1. Zn₂AgY₂ (No. 12): DFT (r2SCAN) modulus of elasticity in shear 26.1 GPa, Young's modulus E 69.6 GPa, Poisson's ratio 0.34, theoretical density 6.30 g/cm³, bulk modulus under hydrostatic loading 70.3 GPa, elastic anisotropy (universal index) 0.31
2. SnTi₃Y₄O₁₄ (No. 166): DFT (r2SCAN) modulus of elasticity in shear 108 GPa, Young's modulus E 274 GPa, Poisson's ratio 0.27, theoretical density 5.31 g/cm³, bulk modulus under hydrostatic loading 198 GPa, elastic anisotropy (universal index) 0.06